Calculated properties

Compound, Case, Theory, Remark, Vertical IP [eV], First adiabatic ionization energy [eV], EA (vertical) [eV], EA (adiabatic) [eV], Anion VDE [eV]
gaseous PtCl2(PMe3), name: dichloro(trimethylphosphine)platinum, B2GP-PLYP-D3(BJ)//ωB97X-D3(BJ), not checked against measurements, 8.34, 8.10, 1.04, 1.55, 2.80